First-principles data

With r²SCAN on HSE06 geometries, we obtain for an oxygen–oxygen defect pair (Oᵢ–Oᵢ) in alpha-Al₂O₃ (space group R3̄c) (charge +1, spin 1/2, about C1 symmetry, nucleus: O with 1 O at 1.33 Å and 1 Al at 1.77 Å, part of the defect and with the most spin) a ¹⁷O quadrupolar coupling constant C_Q of 14.2 MHz and a N↑ − N↓ in the atom's Voronoi cell of 0.497 electrons.
Calculations on interstitial hydrogen in amorphous indium gallium zinc oxide (In:Ga:Zn = 4:1:1) (174-atom model no. 5) with HISS (remark: a learned potential made the glass; the activation energy is too high, to judge by measurements) yield a long-range E_m from the lowest-energy site in the +1 charge state of 1.39 eV.
Calculations on the etch step (*O)3Si(CH3) + HCl(g) → (*O)3SiCl + CH4(g) (HCl replacing CH3) on SiO₂(101) surface in the α-cristobalite phase with a silanol number of 4.9 OH/nm² (single silanols) (1.63 nm² surface cell) with transition-state theory on HSE06-D3(BJ)//r²SCAN+rVV10 with a CCSD(T) cluster correction (remark: r2SCAN+rVV10 missed its lab check on barriers) yield a log10 of the reaction rate per free site in s⁻¹ from the gas phase at 1 Torr and 25 °C of -30.0, a log10 of the reaction rate per free site in s⁻¹ from the gas phase at 1 Torr and 250 °C of -15.9, a log10 of the reaction rate per free site in s⁻¹ from the gas phase at 1 Torr and 600 °C of -8.3, a decadic logarithm of the barrier-crossing rate constant in s⁻¹ from the adsorbed state at 25 °C of -26.2, a decadic logarithm of the barrier-crossing rate constant in s⁻¹ from the adsorbed state at 250 °C of -9.6 and a decadic logarithm of the barrier-crossing rate constant in s⁻¹ from the adsorbed state at 600 °C of -0.7.
Calculations on adsorbed cyclo-CH₂CHCHCHCHCH on the Si-terminated (210) surface of TiSi (indexed with b < c < a) with rev-vdW-DF2 (remark: this method missed its lab check) yield a reaction energy of formation from gaseous CH₄ and gaseous H₂ of 5.89 eV.